Within PBEsol (partly with r2SCAN force constants) + T-matrix and Boltzmann transport, a Mg-for-Zn substitution in ZnInGaO4 (space group R3m, #160) (ordered host, 1×10²⁰ defects per cm³ in charge state 0) (remark: the same calculation in r2SCAN missed its lab check; the real, disordered material conducts heat much less well) is found to have a mean phonon relaxation rate due to defect scattering at 1.5 THz of 0.30 ns⁻¹ and a mean phonon relaxation rate due to defect scattering at 2 THz of 0.98 ns⁻¹.